First-principles data

CuGeF6 (P-1), -0.5% (001) biaxial strain by DFT-HSE06 (remark: without LO-TO splitting) → top optical phonon 674 cm-1
strontium orthostannate (Sr2SnO4) (Cmce) by MACE-MPA-0 (machine-learned potential) (remark: without LO-TO splitting) → top optical phonon 705 cm-1